First-principles data

Task: estimate the r²SCAN+rVV10 result for Rb$_{2}$U$_{2}$SnTe$_{6}$ (C2/m, no. 12).
Answer: mean Bader charge (Rb) 0.80 e, mean Bader charge (U) 1.76 e, mean Bader charge (Sn) 0.77 e and mean Bader charge (Te) -0.98 e

Q: What does DFT (r2SCAN) give for KZn4SbO7 (P63mc)?
A: The calculated least direct gap with spin-orbit coupling is 1.67 eV.

Q: What does DFT (r2SCAN) give for K$_{3}$EuGe$_{3}$O$_{8}$(OH)$_{2}$ (Pnma, no. 62)?
A: The field gradient Vzz (H) is 2.69 ×10²¹ V/m², the field gradient's asymmetry (H) is 0.10, the quadrupole coupling size (H) is 0.186 MHz and the highest NQR line (H) is 0.144 MHz.

Task: estimate the r²SCAN+U result for hollandite-type RbCr$_{4}$O$_{8}$.
Answer: permittivity at 633 nm (ε1) 2.3 and permittivity at 633 nm (ε2) 1.1

Q: What does hybrid DFT (HSE06) give for C$_{10}$H$_{17}$ON (P1, no. 1)?
A: The calculated band gap is 6.95 eV.

Task: estimate the r²SCAN shifted to the HSE06 gap result for La4O4SeS2 (Amm2).
Answer: refractive index at 589 nm (along a) 2.80, refractive index at 589 nm (along b) 2.30 and refractive index at 589 nm (along c) 2.23

Q: What does DFT (r2SCAN) give for AuZn$_{2}$ (Pnma, no. 62)?
A: The width of hyperbolic range is 0.00 eV and the mean interband ε2 from 800 to 2500 nm is 35.

Q: What does r²SCAN+rVV10 give for CdMnAl4Se8 (P-4)?
A: The band centre from the valence band top (filled shells, Se 4p) is -2.21 eV.